Within r²SCAN+rVV10, germanium dioxide (110) (P4₂/mnm) covered by Sr₄P₂O (110) (I4/mmm) is found to have a work of separation of 0.93 J/m², a shortest distance across of 2.49 Å and an interface dipole of -3.10 eV.